Calculated properties

| Crystal | Space group | Case | Theory | Remark | Result | experiment |
|---|---|---|---|---|---|---|
| tetragonal Ba2Al | I4/mmm | Al-site Pb (Pb_Al), site fraction 1/9 | optB88-vdW | doubtful: it includes the strain energy of another functional's geometry | substitution energy -0.72 eV | - |
| rhombohedral In4GaAlN6 | R3 | N-site C (C_N) (next to 4 In), site fraction 1/12 | vdW-DF-cx | doubtful | net spin moment of the cell 0.125 μB; largest spin moment on one atom 0.045 μB | - |
| V4InAlC2 | P-6m2 | - | DFT (PBEsol) | - | lowest optical phonon at the zone centre (negative if imaginary) 83.89 cm⁻¹ | - |
| rhombohedral Sc4Rh2CoPd | R-3m | - | PET-OMat-S (machine-learned potential) | - | shear modulus (Hill average) 42.34 GPa; Young's modulus (Hill average) 113.7 GPa; elastic constant C11 181.2 GPa; elastic constant C12 93.88 GPa; elastic constant C13 87.41 GPa; elastic constant C33 188.2 GPa | - |
| hexagonal LaTaSi3 | P6_3/mmc | (11-20) face, d_slab = 12.4 Å | DFT (PBEsol) | - | density of states within about 0.2 eV of the Fermi level 0.613 states/eV per atom | - |
| rhombohedral CsLaTe2 | R-3m | (11-20) face, d_slab = 9.4 Å | r²SCAN+D3(BJ)-ATM | - | surface energy 0.50 J/m2 | - |
| tetragonal Hf2SiGe | P4/mmm | - | DFT (r2SCAN) | - | volume 19.4 Å³/atom | - |
| Ag2SnSe3 | Fdd2 | (010) surface, 6.4 Å film | hybrid DFT (HSE06) | - | calculated band gap 0.74 eV | bulk Ag2SnSe3 (phase not stated): band gap = 0.84 eV (77 K, photoelectric measurements) |